B2GP-PLYP-D3(BJ)//ωB97X-D3(BJ) predicts that the gas-phase ion-pair formation e⁻ + MoCl(NCMe) → Mo(NCMe)⁺ (rearranged) + Cl⁻ + e⁻ (NCMe: acetonitrile) (remark: not checked against measurements; a ground state's spin is unsure) has a thermochemical threshold energy at 0 K of 6.57 eV. PBE0-D3(BJ)//ωB97X-D3(BJ) predicts that the gas-phase electron-impact dissociative ionization AsH(SiH₃) + e⁻ → SiH₃⁺ + AsH + 2e⁻ (remark: not checked against measurements) has a thermochemical threshold energy at 0 K of 10.82 eV. PBE0-D3(BJ)//ωB97X-D3(BJ) gives the gas-phase dissociative ionization e⁻ + Nb(NtBu)(NEt2)2 → Nb(NtBu)(NEt2)⁺ (rearranged) + NEt2 + 2 e⁻ (remark: not checked against measurements) a thermochemical threshold energy at 0 K of 9.06 eV. B2GP-PLYP-D3(BJ)//ωB97X-D3(BJ) predicts that the reaction SnH₃(NCO)(g) + e⁻ → SnH₃(g) + NCO⁻(g) (remark: not checked against measurements) has a thermochemical threshold energy at 0 K of 0.43 eV. B2GP-PLYP-D3(BJ)//ωB97X-D3(BJ) predicts that the gas-phase ion-pair formation e⁻ + AlF3(OMe2) → AlF3⁻ + Me2O⁺ + e⁻ (remark: not checked against measurements) has a thermochemical threshold energy at 0 K of 10.44 eV. ωB97M-V//ωB97X-D3(BJ) gives the gas-phase dissociative electron attachment e⁻ + BCl3(NHMe2) → BCl2(NHMe2)⁻ (as loosely held pieces) + Cl (remark: not checked against measurements) a thermochemical threshold energy at 0 K of 4.70 eV. CCSD(T)//ωB97X-D3(BJ) gives dissociative electron attachment to gas-phase AlO₂ yielding O⁻ and AlO (remark: not checked against measurements) a thermochemical threshold energy at 0 K of 2.41 eV. CCSD(T)//ωB97X-D3(BJ) predicts that gas-phase dissociative attachment (e + MoO(OH)₂ → OH + MoO(OH)⁻) (remark: not checked against measurements; some of this molecule's thresholds have a large triples correction; a ground state's spin is unsure) has a thermochemical threshold energy at 0 K of 3.30 eV. PBE0-D3(BJ)//ωB97X-D3(BJ) predicts that the gas-phase EI fragmentation TaCl₄(O₂CH) + e⁻ → [O₂CH]⁺ (rearrangement ion) + TaCl₄ + 2e⁻ (remark: not checked against measurements) has a thermochemical threshold energy at 0 K of 11.71 eV. ωB97M-V//ωB97X-D3(BJ) predicts that the gas-phase dissociative electron attachment e⁻ + Hdmap → (CH3)2NCH2C(CH3)OH⁻ + H (parent molecule: 1-dimethylamino-2-propanol) (remark: not checked against measurements) has a thermochemical threshold energy at 0 K of 3.95 eV. B2GP-PLYP-D3(BJ)//ωB97X-D3(BJ) gives the gas-phase dissociative electron attachment e⁻ + SiH2(NH2)2 → SiH(NH2)2⁻ + H (remark: not checked against measurements) a thermochemical threshold energy at 0 K of 3.18 eV. ωB97M-V//ωB97X-D3(BJ) predicts that the gas-phase dissociative ionization e⁻ + SiHMe3 → SiMe3⁺ + H + 2 e⁻ (remark: not checked against measurements) has a thermochemical threshold energy at 0 K of 10.10 eV.